Calculated properties

Crystal, Space group, System, Theory, Remark, Result
ZnTe(100)/ZnAl₂Te₄(100), -, -, r2SCAN+rVV10, -, work of separation 1.34 J/m²; shortest distance across 2.57 Å; interface dipole 0.341 eV
OsAs₂(010)/trigonal SiO₂(101̄0), -, -, r2SCAN+rVV10, -, shortest distance across 2.16 Å
"ZnSe(111)B/rhombohedral InSe(0001) heterojunction, lattice match 2", -, -, r2SCAN+rVV10 with HSE06 band edges, -, valence offset (film less substrate) 0.379 eV; conduction offset (film less substrate) 1.60 eV
AlInN₂(110) [wurtzite (10-10)] contacted by NiTe₂(0001), -, -, r2SCAN+rVV10 with HSE06 band edges, this method failed a lab check: a barrier's change between two metals on one substrate, electron barrier 0.644 eV; hole barrier 1.87 eV
LaRh₂(111)/InSb(111)A, -, -, r2SCAN+rVV10, -, shortest distance across 2.61 Å; interface dipole -1.23 eV
AlTi on amorphous ZrO2, -, -, r2SCAN with HSE06 band edges, a learned potential made the glass; doubtful, hole barrier 4.13 eV
Ti₃Al(101̄0)/BeO(112̄0), -, -, r2SCAN+rVV10, -, shortest distance across 2.12 Å; interface dipole 0.223 eV
BiAlO₃(112̄0) contacted by Cu(110), -, -, r2SCAN+rVV10 with HSE06 band edges, this method failed a lab check: a barrier's change between two metals on one substrate, hole barrier 2.63 eV
junction between In₀.₅₆₂₅Al₀.₄₃₇₅As₀.₇₅Sb₀.₂₅ and GaSb₀.₅₆₂₅As₀.₄₃₇₅ (substrate: InAs(001)), -, -, HSE06+SOC, -, electron barrier from the first layer into the second -0.0920 eV; hole barrier from the first layer into the second -0.473 eV; calculated first layer's gap 0.853 eV; calculated second layer's gap 0.287 eV
"Pt(110)/SrPd₂(110), lattice match 3", -, -, r2SCAN+rVV10, -, work of separation 3.90 J/m²; shortest distance across 2.70 Å; contact potential 1.62 eV
Fe(110)/InSbS₃(001), -, -, r2SCAN+rVV10, this method failed a lab check: work of separation, work of separation 2.09 J/m²
"Ag₂BaGeS₄(100)/GaAs(111)A heterojunction, lattice match 2", -, -, r2SCAN+rVV10 with HSE06 band edges, -, valence offset (film less substrate) 0.145 eV; conduction offset (film less substrate) 0.465 eV
hexagonal BN(0001)/MgB₄(100) heterojunction, -, -, r2SCAN+rVV10 with HSE06 band edges, -, valence offset (film less substrate) -4.28 eV; conduction offset (film less substrate) 0.560 eV
Ga(001)/orthorhombic perovskite BaTiO₃(010), -, -, r2SCAN+rVV10, this method failed a lab check: work of separation, work of separation 0.796 J/m²
I-42d AgGaTe2(101) on F-43m CdTe(110), -, -, r2SCAN+rVV10, -, work of separation 0.256 J/m²; shortest distance across 2.72 Å; interface dipole -0.0202 eV
AlInAs₂(112) [zincblende (110)]/BaTe(100), -, -, r2SCAN+rVV10, -, work of separation 0.361 J/m²; shortest distance across 3.00 Å; interface dipole 0.953 eV
"P4/nmm LaOF(100) on Pm-3m BaSnO3(110), fit 2", -, -, r2SCAN+rVV10, -, work of separation 1.83 J/m²; shortest distance across 2.05 Å; interface dipole -1.27 eV
Ba₃V₂O₈(0001) contacted by Ti(0001), -, -, r2SCAN+rVV10 with HSE06 band edges, this method failed a lab check: a barrier's change between two metals on one substrate, electron barrier 0.496 eV; hole barrier 4.85 eV
junction between Zn₀.₆₂₅Cd₀.₃₇₅S₀.₆₈₇₅Se₀.₁₂₅Te₀.₁₈₇₅ and Zn₀.₃₁₂₅Mg₀.₆₈₇₅S₀.₆₂₅Se₀.₃₇₅ (substrate: GaAs(110)), -, -, HSE06+SOC, -, electron barrier from the first layer into the second 0.585 eV; hole barrier from the first layer into the second 0.954 eV; calculated first layer's gap 1.97 eV; calculated second layer's gap 3.51 eV
Tb/GaP(110) metal-semiconductor junction, -, -, r2SCAN meta-GGA, -, interface energy -2.93 J/m²
"AlInN₂(010) [wurtzite (10-10)]/t-HfO₂(101), lattice match 2", -, -, r2SCAN+rVV10, -, work of separation 1.64 J/m²; shortest distance across 2.08 Å; interface dipole -0.363 eV
"YGe(010)/YSi(010), lattice match 3", -, -, r2SCAN+rVV10, -, work of separation 2.45 J/m²; shortest distance across 2.96 Å; contact potential 0.0934 eV
Pm-3m SmRh(110) on Pnma SrZrO3(001), -, -, r2SCAN+rVV10, this method failed a lab check: work of separation, work of separation 1.91 J/m²
LuMg(110)/Al₆Ge₅(101̄1), -, -, r2SCAN+rVV10, -, shortest distance across 2.73 Å
NbGa₃(112)/Ti₅Si₃(101̄0), -, -, r2SCAN+rVV10, -, work of separation 3.64 J/m²; shortest distance across 2.49 Å; contact potential 0.734 eV
CdCl2 on Cu2WS4, -, -, r2SCAN+rVV10 with HSE06 band edges, -, electron barrier from the lower sheet into the upper 0.343 eV
Ca3GaAs3, Pnma, -, an estimate of the branch point (r2SCAN), -, height of the branch point above the valence-band top 0.28 eV
spinel ZnGa2O4, Fd-3m, (100) surface, r2SCAN meta-GGA, -, ionization energy 6.34 eV
PtTeSe/SnS heterobilayer, -, -, HSE06 with r2SCAN's spin-orbit shift, -, calculated lower sheet's gap 2.13 eV; calculated upper sheet's gap 1.13 eV
Ru(0001) on a La-terminated X1 oxyorthosilicate-structured La₂SiO₅(010) substrate, -, -, r2SCAN+rVV10 with HSE06 band edges, -, electron barrier 2.40 eV
SrBi₂Ta₂O₉(110)/MoSe₂(0001) heterojunction, -, -, r2SCAN+rVV10 with HSE06 band edges, -, valence offset (film less substrate) -1.83 eV; conduction offset (film less substrate) 0.507 eV
HfSe₂/GaS heterobilayer, -, -, HSE06 with r2SCAN's spin-orbit shift, -, calculated lower sheet's gap 3.30 eV; calculated upper sheet's gap 1.13 eV